Simulation summary

According to DFT-HSE06, the (11-20) face of MgLaNi2As2 (#164) (thickness t = 8.2 Å) has a workfunction of 3.8 eV.
According to DFT-PBEsol, Pd2CoCuO4 (P2/m) has an electronic DOS in a window of about ±0.4 eV centered on the Fermi energy of 0.620 states/eV per atom, a spin polarization around the Fermi energy of -13.22 % and a maximum site-projected spin moment of 0.466 μ_B.
According to WC, a neutral vanadium-on-Mo antisite in a sheet of MoVS4 (36-atom cell, μ_i = μ_i(pure element)) (remark: doubtful: it includes the strain energy of another functional's geometry) has a defect formation enthalpy ΔH_f of 0.1 eV.
According to HISS, V2MoO6 (#136) (remark: doubtful) has a calculated smallest direct gap of 0.417 eV.
At the DFT-r2SCAN level, S substituting for As (site 1 of 4) in Ga2AlBAs4 (Cm) (1 in 36) shows an a of 12.73 Å, a lattice parameter b of 3.862 Å, a c-axis length of 6.706 Å, a mean dopant–neighbour distance over the 4 closest atoms of 2.417 Å and a volume change per atom of -0.157 %.
At the DFT-HSE06 level, the point defect Au(Ni) in Cu3Au-type Ni3In (on 1 of 24 sublattice sites) (remark: doubtful: the cells may be in different spin or electronic states, so their differences needn't come from the stated change) shows an electronic DOS in a window of about ±0.4 eV centered on the Fermi energy of 0.297 states/eV per atom, a spin polarization around the Fermi energy of -15.30 %, a net magnetic moment of the simulation cell (spin only) of 11.96 μ_B and a maximum site-projected spin moment of 0.809 μ_B.
At the r²SCAN+D3(BJ) level, the (110) face of K3NbSe2Te2 (#42) (thickness t = 20.2 Å) shows a surface energy σ of 0.3 J/m².
According to DFT-r2SCAN, the (110) face of FeCo4Pt5 (#47) (thickness t = 4.3 Å) (remark: doubtful) has a spin polarization around the Fermi energy of -65.26 %.
At the DFT-r2SCAN level, the (100) surface of Ca2SnTe3 (Immm) (8.9 Å film) (remark: doubtful) shows a surface energy σ of 0.4 J/m².
At the rev-vdW-DF2 level, VReMoO8 (#156) shows a net magnetization of 0.2 μB/atom.
According to DFT-HSE06, the (100) surface of IrF4 (Fdd2) (11.7 Å film) has a net magnetization of 0.4 μB/atom.
At the r²SCAN+SOC level, the (100) surface of BaMg2Ge2 (I4/mmm) (9.2 Å film) (remark: doubtful: it includes the strain energy of another functional's geometry) shows a surface energy σ of 0.9 J/m².
According to HSE12s+SOC, Ba6PtS5 (#12) has a calculated E_gap of 3.1 eV.
According to TASK, SnTeS4 (Pmn21) has a hole effective mass (harmonic mean over directions) of 0.761 mₑ.
According to DFT-PBEsol, the (11-20) face of Cu4Al3 (#160) (thickness t = 4.1 Å) has a workfunction of 4.4 eV.
According to LDA+U, the (100) face of ordered Zr0.5Ti0.5O2 (#113) (thickness t = 9.4 Å) has a conduction band minimum below the vacuum level of 4.6 eV.